We ran r²SCAN+U on orthorhombic CsFeO2 and found that its gain of the lowest order found, collinear or not, over the try's own is 0.0 meV per magnetic atom, its gain of a non-collinear order with the crystal held is 0.0 meV per magnetic atom, its gain of a non-collinear order over the lowest collinear one is 0.0 meV per magnetic atom, its gain of a non-coplanar order over the lowest flat or collinear one is 0.0 meV per magnetic atom, its lead of the lowest order, collinear or not, over parallel spins is 344 meV per magnetic atom and its magnetisation with spins free to turn is 0.00 T. We ran r²SCAN+U on O12 Re1 Ti5 (P2/c, #13) and found that its gain of the lowest order found, collinear or not, over the try's own is 0.0 meV per magnetic atom, its gain of a non-collinear order with the crystal held is 0.0 meV per magnetic atom, its gain of a non-collinear order over the lowest collinear one is 0.0 meV per magnetic atom, its gain of a non-coplanar order over the lowest flat or collinear one is 0.0 meV per magnetic atom, its lead of the lowest order, collinear or not, over parallel spins is 33 meV per magnetic atom and its magnetisation with spins free to turn is 0.00 T. We ran r²SCAN+U on orthorhombic lanthanum copper oxide and found that its gain of the lowest order found, collinear or not, over the try's own is 0.0 meV per magnetic atom, its gain of a non-collinear order with the crystal held is 0.0 meV per magnetic atom, its gain of a non-collinear order over the lowest collinear one is 0.0 meV per magnetic atom, its gain of a non-coplanar order over the lowest flat or collinear one is 0.0 meV per magnetic atom, its lead of the lowest order, collinear or not, over parallel spins is 181 meV per magnetic atom and its magnetisation with spins free to turn is 0.00 T. We ran r²SCAN+U on Fe1 Ga2 Mn1 O12 Rh4 (P1, #1) and found that its gain of the lowest order found, collinear or not, over the try's own is 0.0 meV per magnetic atom, its gain of a non-collinear order with the crystal held is 0.0 meV per magnetic atom, its gain of a non-collinear order over the lowest collinear one is 0.0 meV per magnetic atom, its gain of a non-coplanar order over the lowest flat or collinear one is 0.0 meV per magnetic atom, its lead of the lowest order, collinear or not, over parallel spins is 43 meV per magnetic atom and its magnetisation with spins free to turn is 0.06 T.